rev-vdW-DF2 gives Ge-doped stepped Rh(211) (one dopant atom on the Rh site 2.2 Å below the surface) (remark: this method missed its lab check on pure metals) a substitution energy of Ge for Rh relative to bulk Ge and bulk Rh of -0.93 eV and a seg. energy (ref. like site at depth 4.5 Å, negative favors this site) of -0.40 eV.
r2SCAN+rVV10 on rescaled rev-vdW-DF2 geometries predicts that a single I dopant replacing a host atom 4.6 Å under the Ta(110) surface (remark: the same calculation in rev-vdW-DF2 missed its lab check on pure metals) has an E_f(I_Ta) vs. HI(g) − 0.5 H2(g) and solid Ta of 1.80 eV.
r2SCAN+rVV10 gives wz-GaN with a cation-site In concentration of 33.3% (zero stress, one Ga32In16N48 special quasirandom structure (SQS), single-domain) (remark: this method missed its lab check) a piezoelectric charge constant d33 of 4.3 pm/V, a piezoelectric charge constant d31 of -2.2 pm/V, a piezoelectric charge constant d15 of -4.8 pm/V and an effective piezoelectric coefficient d33,f of a clamped film along c of 2.99 pm/V.
ωB97M-V//ωB97X-D3(BJ) gives the MnOF + O channel of gas-phase MnO2F dissociation (remark: not checked against measurements; unsure, as CCSD(T) disagrees; a ground state's spin is unsure; spin-contaminated) a D_0 of 3.19 eV.
rev-vdW-DF2 gives c-[C(CH)CCCHCH] adsorbed on NiSi2(111) with Si termination a shortest C–Si bond length between adsorbate and surface of 1.84 Å, a shortest C–Ni bond length between adsorbate and surface of 2.16 Å, a longest C–H bond in the adsorbed species of 1.10 Å and a longest carbon-carbon bond length in the adsorbate of 1.50 Å.
ωB97X-D3(BJ) gives gaseous P(CF3)3⁻ (doublet, anion of: tris(trifluoromethyl)phosphine) a vibrational zero-point energy of 1.139 eV.
a collision-limit estimate on ωB97M-V//PBE0-D3(BJ) predicts that the gas-phase reaction InH3 → InH2 + H (remark: not checked against measurements) has a log₁₀ of the upper-bound high-pressure-limit rate coefficient in s⁻¹ at 200 °C of -16.6, a log₁₀ of the upper-bound high-pressure-limit rate coefficient in s⁻¹ at 300 °C of -10.7 and a log₁₀ of the upper-bound high-pressure-limit rate coefficient in s⁻¹ at 400 °C of -6.6.
optB88-vdW//rev-vdW-DF2 gives Ti(cyclo[CCHCHCHCH])Cl3 adsorbed on Si-terminated C54-TiSi2(111) (remark: the same calculation in rev-vdW-DF2 missed its lab check) a formation energy referenced to solid Ti and gas-phase CH4, HCl and H2 of 0.30 eV.
r2SCAN ΔSCF on r2SCAN+rVV10 geometries predicts that an O atom (bonded to C, and to Mg of the surface) of intact adsorbed HCOOH on bare MgO(100) surface (at a coverage of 0.71/nm²) (remark: not checked against measurements; at best metastable, as a reacted form is lower) has a ΔBE(O 1s) vs. O bonded to C in HCOOH(g) of -3.80 eV, an O 1s binding-energy shift excluding final-state relaxation, relative to O bound to C in gaseous HCOOH of -2.26 eV and an O 1s BE shift due to final-state effects, referenced to O bound to C in HCOOH vapor of -1.54 eV.
DD-r2SCAN predicts that Cr on Ga's site in β-Ga2O3 [C2/m] (in its lowest form at each charge) (remark: the supercell may bias an open shell's anisotropy; not checked against measurements) has a lowest eigenvalue of the elastic dipole tensor in charge state 0 (positive for lattice expansion) of 0.3 eV, an intermediate eigenvalue of the elastic dipole tensor in charge state 0 (positive for lattice expansion) of 0.6 eV and an elastic dipole tensor, max. principal value (q = 0, > 0 for expansion) of 0.9 eV.
LDA on rescaled PBEsol geometries gives the (4 3 -1) surface of molybdenum disilicide (C11b structure, unreconstructed, vicinal to (110), lowest-energy edge termination in PBEsol at midway chemical potentials, whose least coordinated atom is Si with 5 neighbours, stoichiometric) (remark: not checked against measurements) a vacuum work function of 4.5 eV.
PBEsol ΔSCF on r2SCAN+rVV10 geometries predicts that a surface Ru atom (bonded to 2 H, O and 9 Ru; 1.1 Å below the adsorbate-free surface's top heavy atom) beside reacted SiH4 (split into SiH2 (on Ru) and 2 × H (on Ru)) on (2×2)-O_hcp/Ru(0001) at θ_O = 0.25 (at a coverage of 0.99/nm²) (remark: its lab check passed, but had no case like this; other products may be lower) has a Ru 3d5/2 BE (vs. E_F, one-point calibration to experiment) of 279.97 eV and a Ru 3d5/2 chemical shift referenced to the substrate's own Ru 3d5/2 line of -0.03 eV.
LC-ωPBE-D3(BJ)/SMD//B3LYP-D4 with no outer waters gives the aqueous equilibrium [Fe(H2O)6]³⁺ + C7H5N2⁻ ⇌ [Fe(C7H6N2)(OH)(H2O)4]²⁺ + H2O (ligand, in any protonation state: benzimidazole) (remark: the same calculation in ωB97M-V/SMD missed its lab check; the method's mean absolute error on like measurements is 8.8 log units) a log10 of the complex formation constant at 25 °C of 29.8.
PBE0-D3(BJ)//ωB97X-D3(BJ) gives the gas-phase dissociation Rh(EtCp)(CO)2 → Rh(EtCp)(CO) + CO (remark: not checked against measurements; a ground state's spin is unsure) a D_0 of 2.41 eV.
transition-state theory on ωB97M-V//r2SCAN+rVV10 gives (2,4-dimethylpentadienyl)(ethylcyclopentadienyl)ruthenium adsorbed on a full inhibitor layer of (dimethylamino)trimethylsilane (bound by SiMe3(NMe2) + H* → SiC3H9* + C2H7N; 2.8 per nm²), less one molecule per cell, on amorphous SiO2 with 4.1×10¹⁴ OH/cm² (lateral cell area: 1.45 nm²) (remark: not checked against measurements; one patch of a glass that a learned potential made; the slab has a lower form; with estimated vibrations) an Arrhenius activation energy for molecular desorption (250 °C) of 0.80 eV, a log10 of the molecular desorption rate constant in s⁻¹ at 150 °C of 9.4, a log10 of the molecular desorption rate constant in s⁻¹ at 250 °C of 11.2 and a log10 of the molecular desorption rate constant in s⁻¹ at 350 °C of 12.4.
scalar-relativistic r2SCAN predicts that a pair of neutral Rh and Te atoms in vacuum (lowest electronic state identified) has an energy of the highest occupied orbital at an internuclear distance of 1.4 Å of -4.95 eV, an energy of the highest occupied orbital at an internuclear distance of 1.5 Å of -4.76 eV, an energy of the highest occupied orbital at an internuclear distance of 1.6 Å of -4.72 eV, an energy of the highest occupied orbital at an internuclear distance of 1.8 Å of -4.82 eV, an energy of the highest occupied orbital at an internuclear distance of 2 Å of -5.16 eV and an energy of the highest occupied orbital at an internuclear distance of 2.2 Å of -5.14 eV.
ωB97X-D3(BJ) predicts that the protolytic elimination of HCl from SiHCl3 + N2H4 to form SiHCl2NHNH2 in the gas phase has a Δ‡S at 298 K and 1 bar (singlet PES, referenced to separated reactants) of -162.4 J/(mol K) and a ZPE correction to the singlet barrier height measured from the isolated reactants of 1.0 kJ mol⁻¹.
hybrid DFT (HSE06) gives a v_Ga-B_Ga pair in wurtzite gallium nitride [P63mc] (charge 0, spin 3/2, about C1 symmetry, nucleus: B with 4 N at 1.60 to 1.66 Å, part of the defect, 1.6 Å from the atom with the most spin) (remark: in a test radical the isotropic part was over 25% off the all-electron value) an a_iso(¹¹B) of -7.58 MHz and a b(¹¹B) (A∥ = a + 2b) of 0.95 MHz.
DFT (r2SCAN) predicts that substitutional Cu on the Rh site at the Σ3 (112)[1-10] symmetric tilt grain boundary of CsCl-type RhAl (substitutional at a Rh site 1.4 Å from the GB plane, one solute per 0.87 nm²) (remark: not checked against measurements) has a segregation energy relative to a substitutional site in bulk RhAl (negative = favorable segregation) of -0.75 eV.
DFT (r2SCAN) predicts that an O atom (bonded to 2 In and 2 Ga; to 1 In and 2 Ga without the defect; 2.88 Å from the defect) at an O vacancy (charge 0; the missing O was bonded to 2 In and 1 Ga; nearest metals In at 1.0 Å, In at 2.2 Å, Ga at 2.9 Å, Ga at 3.4 Å and Zn at 3.7 Å) in amorphous phase of InGaZnO4 (270 K/ps quench) (remark: not checked against measurements; a learned potential made the glass; the structure isn't a minimum in HSE06; with the core hole its sign may differ) has an initial-state O 1s core-level shift (CLS) from the mean O binding energy in the defect-free film of 0.23 eV and a ΔE_B(O 1s, initial state) with respect to the same site in the defect-free cell of 0.14 eV.
HSE06 (partly with r2SCAN force constants) + T-matrix and Boltzmann transport gives the point defect C_N in β-silicon nitride [P63/m] (N(2c) site on the threefold axis, neutral charge state, 1 unpaired electron, defect concentration 1 × 10²⁰ cm⁻³) (remark: the same calculation in r2SCAN missed its lab check; leaves out scattering by the defect's spin or reorientation; this method makes the pure crystal's conductivity far too high) a mean defect scattering rate of 2 THz phonons of 0.099 ns⁻¹, a mean defect scattering rate of 3 THz phonons of 1.1 ns⁻¹, a mean defect scattering rate of 4 THz phonons of 1.7 ns⁻¹, a mean defect scattering rate of 6 THz phonons of 21 ns⁻¹, a mean defect scattering rate of 8 THz phonons of 25 ns⁻¹ and a mean defect scattering rate of 12 THz phonons of 17 ns⁻¹.
rev-vdW-DF2//r2SCAN+rVV10 predicts that the etch reaction InF3(s) + CH3OH(g) → InF2(OCH3)(g) + HF(g) of bulk InF3 crystal [R-3c] (remark: only r2SCAN+rVV10 has a lab check's verdict) has a ΔE_overall per atom removed of 3.17 eV.
DFT (PBEsol) gives monoclinic HfO2, space group P21/c, with Ce substituted on 9.38% of the cation sublattice (0 GPa, Hf29Ce3O64 quasirandom supercell, single configuration) a smallest of the three pseudocubic lattice parameters of 5.146 Å, an intermediate pseudocubic lattice parameter of 5.204 Å and a largest of the three pseudocubic cell lengths of 5.314 Å.
rev-vdW-DF2//r2SCAN+rVV10 predicts that SF6 on a suspended single layer of MoS2 (0.72 intact molecules per nm²) (remark: not checked against measurements) has an adsorption energy (negative if bound) of -0.18 eV.
DFT (r2SCAN) gives a free-standing 0.71 nm thick (0001) film of hexagonal tungsten carbide [P-6m2] (5 atomic planes, top and bottom surfaces terminated by tungsten) a separation of atomic planes 1 and 2 from the top after relaxation of 1.355 Å, a separation of atomic planes 2 and 3 from the top after relaxation of 1.440 Å and a separation of atomic planes 3 and 4 from the top after relaxation of 1.440 Å.
rev-vdW-DF2 gives the surface reaction HCOOH_ads → COOH_ads + H_ads on Mo(110) with 10.7 × 10¹⁴ cm⁻² of preadsorbed O (simulation cell of 1.12 nm² in the surface plane) (remark: this method missed its lab check on clean surfaces' barriers; the layer has a lower arrangement that the search missed; the barrier may be far too high, as the path may not begin at the reactant's lowest pose; counts from the reactant's rearranged layer; the top may be too high, as its layer is in a higher form than the reactant's) an E_TS(covered) − E_TS(clean), both relative to the gas phase of 0.87 eV.
DFT (PBEsol) gives the Si vacancy on the Si-terminated C40-NbSi2(10-12) surface (non-reconstructed surface, lowest-γ termination) (remark: the same calculation in r2SCAN missed its lab check on pure metals' adatoms; a lower path may exist; this ideal face wouldn't be stable in equilibrium) a migration barrier along [010] of 0.36 eV, an activation energy for diffusion along [010] (formation + migration), stoichiometric crystal at 300 °C of 1.16 eV, a diffusion barrier E_m perpendicular to [010] of 1.33 eV and an Arrhenius activation energy for diffusion (formation + migration) at right angles to [010], stoichiometric material at 300 °C of 2.13 eV.
HSE06-D3(BJ) on r2SCAN+rVV10 geometries predicts that a parallel bilayer of CdI2-type CaCl2 on InSe in AbbA CaB stacking (atomic planes listed from the bottom, A/B/C for anions, layers strained to share one in-plane unit cell) (remark: not checked against measurements; sensitive to the layer spacing, which this method didn't relax) has a relative energy (AbbA BcA stacking taken as zero) of -8.25 meV per unit cell.
r2SCAN+rVV10 predicts that one NO molecule in PSG with a cation fraction P/(P + Si) of 1/9 (model Si32P4O74) (guest in the most stable position of one cell, its centre 3.12 Å from the nearest atom of the empty glass, nearest guest–host pair O–O at 3.08 Å) (remark: not checked against measurements; the glass is a bond-switching model; the search can miss sites where the gas takes an electron or reacts) has an E_sol (vs. free gas, < 0 if bound) of -0.40 eV and a solution-energy zero-point correction ΔE_ZPE of 0.02 eV.
ωB97M-V/SMD//B3LYP-D4 with no outer waters gives [AlCl2(OH)(H2O)3] in water (octahedral, spin multiplicity 1) a minimum aluminum–chlorine Wiberg bond index of 0.61, a largest Wiberg index of any bond between aluminum and chlorine of 0.63, a Wiberg bond order of the Al–hydroxide bond of 0.55, a lowest Wiberg index between aluminum and an aqua ligand of 0.29 and a largest Wiberg index between aluminum and any aqua ligand of 0.31.
rev-vdW-DF2 gives SiH3N(CH3)2* → N(CH3)2* + SiH3* on Si-terminated PtSi(011) (b < a < c) a stretched N-Si bond length in the TS geometry (bond breaking) of 2.02 Å, a transition-state imaginary-mode wavenumber with immobile slab atoms, sign dropped of 162 cm⁻¹, a Q_ads^TS (Bader, net) of -0.22 e and a change in forward activation energy on including zero-point energy of -0.05 eV.
HSE06 ΔSCF on r2SCAN+rVV10 geometries predicts that an N atom (bonded to 2 C and Si, and to Si of the surface; one of 2 alike) of intact adsorbed SiH2(NMe2)2 on clean (100) surface of silicon with p(2×2) ordering of buckled dimers (at a coverage of 0.85/nm²) (remark: its lab check passed, but had no case like this; partly dissociated, with a bond stretched by over 18%) has a N 1s binding energy (referenced to the vacuum level of the adsorbate-free surface, calibrated to one measured line) of 404.39 eV.